Calculated properties

crystal	symmetry	case	functional	remark	result
Pd	Fm-3m	As substituting for Pd, 1 in 27	DFT (r2SCAN)	-	lattice parameter a 3.907 Å; average nearest-neighbor distance at the 12-coordinate dopant site 2.748 Å; per-atom volume change ΔV/V0 0.090 %
CuNiCo4	No. 146	-	DFT (r2SCAN)	-	lattice parameter a 4.288 Å; unit-cell parameter c 12.23 Å
Ga5InSr3Ba2	No. 187	strontium-site scandium (14-fold site), 1 in every 12 substituted	DFT (r2SCAN)	-	lattice parameter a 5.855 Å; unit-cell parameter c 10.74 Å; average nearest-neighbor distance at the 14-coordinate dopant site 3.368 Å; per-atom volume change ΔV/V0 -1.751 %
Co2RhIr	No. 119	rhodium-site iron, 1 in every 9 substituted	DFT-PBEsol	doubtful	lattice parameter a 3.605 Å; unit-cell parameter c 7.357 Å; average nearest-neighbor distance at the 12-coordinate dopant site 2.538 Å; per-atom volume change ΔV/V0 -0.643 %
ordered TaWS3.5Te0.5	No. 1	-	r²SCAN+D3(BJ)	-	lattice parameter a 3.235 Å; unit-cell parameter b 5.717 Å; unit-cell parameter c 13.11 Å
Pt2RbSe3	No. 166	selenium-site bromine, 1 in every 12 substituted	DFT (r2SCAN)	-	lattice parameter a 7.492 Å; unit-cell parameter c 20.27 Å; average nearest-neighbor distance at the 3-coordinate dopant site 2.723 Å; per-atom volume change ΔV/V0 0.222 %
GaNi6Mn	No. 187	-	DFT-PBEsol	-	lattice parameter a 4.980 Å; unit-cell parameter c 4.053 Å; average distance between Ni and its 12 nearest neighbours 2.486 Å
PtIrBa2Ge	No. 129	-	DFT (r2SCAN)	-	lattice parameter a 4.336 Å; unit-cell parameter c 15.29 Å
MgB2S4	No. 87	-	DFT (r2SCAN)	-	lattice parameter a 6.862 Å; unit-cell parameter c 5.194 Å
HgScCsF6	No. 149	fluorine-site oxygen, doped with 16.7% oxygen	hybrid DFT (HSE06)	doubtful	lattice parameter a 5.990 Å; mean dopant–nearest-neighbour distance 2.058 Å; per-atom volume change ΔV/V0 2.441 %
In7Te10	No. 155	tellurium-site bismuth (site 2 of 5), 1 in every 20 substituted	DFT (r2SCAN)	-	lattice parameter a 15.33 Å; unit-cell parameter c 19.37 Å; average nearest-neighbor distance at the 2-coordinate dopant site 2.918 Å; per-atom volume change ΔV/V0 1.696 %
ordered Cs0.5Rb1.5CdSn	No. 6	-	DFT (r2SCAN)	-	lattice parameter a 7.152 Å; unit-cell parameter b 6.785 Å; unit-cell parameter c 7.413 Å
BiY2LaTe2	No. 12	-	DFT (r2SCAN)	-	lattice parameter a 7.772 Å; unit-cell parameter b 13.45 Å; unit-cell parameter c 4.455 Å; crystal density 6.796 g/cm^3; average nearest-neighbor distance 3.125 Å; average distance between Y and its 6 nearest neighbours 3.140 Å
Sb4SiSe8	No. 216	-	hybrid DFT (HSE06)	-	lattice parameter a 11.49 Å; crystal density 5.016 g/cm^3; average nearest-neighbor distance 2.548 Å; mean nearest-neighbour (NN) separation for selenium 2.498 Å
FrKCl2	R-3m	-	hybrid DFT (HSE06)	-	lattice parameter a 4.752 Å; unit-cell parameter c 23.75 Å; crystal density 3.573 g/cm^3; average nearest-neighbor distance 3.316 Å; minimum nearest-neighbour distance 3.243 Å
Sn3Pt2	No. 194	tin-site lutetium (10-fold site), doped with 4.17% lutetium	DFT (r2SCAN)	-	lattice parameter a 4.376 Å; unit-cell parameter c 13.05 Å; average nearest-neighbor distance at the 10-coordinate dopant site 3.063 Å; per-atom volume change ΔV/V0 0.222 %